{"formula": "TiMn2Pt3", "sg": "Cmmm", "case": "(010) slab, slab thickness = 11.8 Å", "xc": "r2SCAN", "remark": "not the ground state; doubtful", "E_surf [J/m²]": 2.02}
{"formula": "Cs2SiH6", "sg": "P-3m1", "case": "(11-20) slab, slab thickness = 8.6 Å", "xc": "r2SCAN", "E_surf [J/m²]": 0.36}
{"formula": "Hf2AlB6", "sg": "P6/mmm", "case": "(10-10) slab, slab thickness = 13.9 Å", "xc": "r2SCAN", "E_surf [J/m²]": 3.37}
{"formula": "Hf4SbAsP2", "sg": "P-6m2", "case": "(11-20) slab, slab thickness = 9.3 Å", "xc": "HSE06", "remark": "doubtful: it includes the strain energy of another functional's geometry", "E_surf [J/m²]": 1.73}
{"formula": "V7Pt", "sg": "I4/mmm", "case": "(100) slab, slab thickness = 8.4 Å", "xc": "r2SCAN+SOC", "remark": "doubtful: it includes the strain energy of another functional's geometry", "E_surf [J/m²]": 2.82}
{"formula": "Y2Ni6B", "sg": "Fm-3m", "case": "(111) slab, slab thickness = 13.4 Å", "xc": "vdW-DF3-opt2", "remark": "doubtful: it includes the strain energy of another functional's geometry", "E_surf [J/m²]": 1.55}
{"formula": "Hf2WTiO8", "sg": "Immm", "case": "(001) surface, 10.1 Å film", "xc": "r2SCAN", "remark": "doubtful", "E_surf [J/m²]": 0.97}
{"formula": "BaSrRhGe", "sg": "R3m", "case": "(11-20) slab, slab thickness = 4.3 Å", "xc": "r2SCAN", "E_surf [J/m²]": 0.58}
{"formula": "Si2C", "sg": "I-4m2", "case": "(100) surface, 6.5 Å film", "xc": "r2SCAN", "E_surf [J/m²]": 1.63}
{"formula": "ScWN3", "sg": "P2_1/m", "case": "(010) slab, slab thickness = 3.5 Å", "xc": "MACE-MPA-0 (machine-learned potential)", "E_surf [J/m²]": 1.08}
{"formula": "CdO", "sg": "I4/m", "case": "(101) surface, 10.4 Å film", "xc": "HISS", "remark": "doubtful: it includes the strain energy of another functional's geometry", "E_surf [J/m²]": 0.57, "expt.": "CdO (Fm-3m): mean surface energy = 0.5 J/m² (rough surface enthalpy from heat of dissolution of powder, heat of solution calorimetry)"}
{"formula": "TiTaMoRh", "sg": "F-43m", "case": "(110) slab, slab thickness = 4.4 Å", "xc": "HSEsol+SOC", "remark": "doubtful: it includes the strain energy of another functional's geometry", "E_surf [J/m²]": 2.85}
{"formula": "rutile TiO2", "sg": "P4_2/mnm", "case": "(110) slab, slab thickness = 13.0 Å", "xc": "r2SCAN", "E_surf [J/m²]": 0.65, "expt.": "TiO2 (rutile, P42/mnm): mean surface energy = 2.2 J/m² (calorimetry)"}
{"formula": "MgZnSi2O6", "sg": "C2/c", "case": "(110) slab, slab thickness = 12.9 Å", "xc": "SevenNet-l3i5 (machine-learned potential)", "E_surf [J/m²]": 0.83}
{"formula": "BaC2", "sg": "C2/c", "case": "(010) slab, slab thickness = 9.4 Å", "xc": "r2SCAN+rVV10+SOC", "E_surf [J/m²]": 0.79}
{"formula": "CaMgCu", "sg": "P-62m", "case": "(10-10) slab, slab thickness = 13.0 Å", "xc": "PBEsol", "E_surf [J/m²]": 0.87}
{"formula": "Au3Ag4In2", "sg": "C2/m", "case": "(001) slab, slab thickness = 8.2 Å", "xc": "HSEsol+SOC", "remark": "doubtful: it includes the strain energy of another functional's geometry", "E_surf [J/m²]": 1.19}
{"formula": "Ti4AuZnC2", "sg": "P-6m2", "case": "(11-20) surface, 7.6 Å film", "xc": "PET-OMAD-S (machine-learned potential)", "E_surf [J/m²]": 2.25}
{"formula": "hexagonal Ni3Sn", "case": "(10-10) slab, slab thickness = 4.5 Å", "xc": "WC", "remark": "doubtful: it includes the strain energy of another functional's geometry", "E_surf [J/m²]": 1.72}
{"formula": "Sr6Pt2Au", "sg": "P-31m", "case": "(11-20) slab, slab thickness = 7.4 Å", "xc": "r2SCAN+SOC", "remark": "doubtful: it includes the strain energy of another functional's geometry", "E_surf [J/m²]": 0.62}
{"formula": "Fr2NiCl6", "sg": "Fm-3m", "case": "(110) slab, slab thickness = 7.3 Å", "xc": "PET-MAD-S 1.6 (machine-learned potential)", "E_surf [J/m²]": 0.19}
{"formula": "BaPtAuBi2", "sg": "P2_1/m", "case": "(100) slab, slab thickness = 10.0 Å", "xc": "BLYP", "remark": "doubtful: it includes the strain energy of another functional's geometry", "E_surf [J/m²]": 0.21}
{"formula": "Rh2Ni3", "sg": "Immm", "case": "(001) surface, 12.8 Å film", "xc": "PBEsol", "E_surf [J/m²]": 2.54}
{"formula": "YScPd", "sg": "Pnma", "case": "(001) slab, slab thickness = 8.3 Å", "xc": "MS1", "remark": "doubtful: it includes the strain energy of another functional's geometry", "E_surf [J/m²]": 1.22}